Calculated properties

Within optB88-vdW, Mo₂TiS₃Se₃ in No. 156 is found to have a density of states within about 0.2 eV of the Fermi level of 0.135 states/eV per atom.
Within DFT (PBE), La2NP in R-3m (-3% biaxial strain in the (0001) plane) (remark: doubtful) is found to have a density of states within about 0.2 eV of the Fermi level of 0.181 states/eV per atom.
TaMoCN in R3m was studied in LAK, where its density of states within about 0.2 eV of the Fermi level equals 0.346 states/eV per atom and its mean Fermi velocity equals 5.727 10⁵ m/s.
zinc germanium dinitride in No. 187 (in the ZnSiN₂ lattice) was studied in vdW-DF-cx, where its density of states within about 0.2 eV of the Fermi level equals 0.277 states/eV per atom and its mean Fermi velocity equals 4.344 10⁵ m/s.